First-principles data

| compound | symmetry | case | method | result | measured |
|---|---|---|---|---|---|
| Cd1 Cu2 Se1 Sn1 Te3 | Cm | - | HSE06 | formation energy -0.38 eV per atom | - |
| Ir1 Si1 U1 | Pnma | - | r2SCAN | magnetic moment 0.00 μB per atom | - |
| Bi1 N1 Sr4 Te1 | I4mm | - | strained cells' stresses (r2SCAN+rVV10) | longitudinal modulus, as AMSET was given it 75 GPa | - |
| orthorhombic yttrium manganate | Pnma | - | r2SCAN | largest atomic moment 3.23 μB; magnetisation 0.00 T; lead of parallel spins over the best other order -6 meV per magnetic atom | ordered moment = 3.1 μB (orthorhombic, for Mn, helical magnetic structure, neutron diffraction); YMnO3 (hexagonal, P63cm): saturation moment per atom = 0.04 μB (in a saturating field, average per Mn over oxygen-deficient strained film on Al2O3 with coexisting ferromagnetic and antiferromagnetic regions, SQUID magnetometry) |
| Mg3 S4 Zn1 | Pmn2₁ | temperature: 900, bands: hse06, carriers: electrons, doping: 19 | r2SCAN's bands fitted to HSE06's (with spin-orbit coupling) | band gap of the bands used, in HSE06 with spin-orbit coupling 4.27 eV | - |
| Hf1 W7(111) | P4/mmm | - | r2SCAN | work function 4.30 eV | - |
| YMn2Pd9 | P4/mmm | (201) surface | r2SCAN | surface energy 1.71 J/m² | - |
| Gd2 O5 Zr1 | P2₁/c | - | HSE06, on the structure from r2SCAN+U | electronic permittivity 4.10 | - |
| orthorhombic magnesium silicon nitride | - | - | r2SCAN | density 3.15 g/cm³; energy above competing phases -215 meV/atom; cohesive energy 5.36 eV/atom | density = 3140 kg/m³ (ceramic, 300 K) |
| Ga2 Mg1 N4 Sn1 | I-42m | - | r2SCAN | density 5.58 g/cm³; energy above competing phases 43 meV/atom; cohesive energy 4.24 eV/atom | - |
| Cl5 In2 Sc1 | C2/c | - | r2SCAN+rVV10 | magnetic moment 0.00 μB per atom | - |
| C2 Ta1 Zr1 | I4₁/amd | - | r2SCAN | ratio of the second-greatest to the greatest of the three principal plasma energies 1; share of sunlight that a flat surface absorbs 45 %; transmittance of daylight through a film 200 nm thick 0.00 %; plasmonic quality −ε1/ε2 at 555 nm 0.00; reflectance at 555 nm 25 %; contrast of the reflectance between polarisations at 555 nm 2 points | - |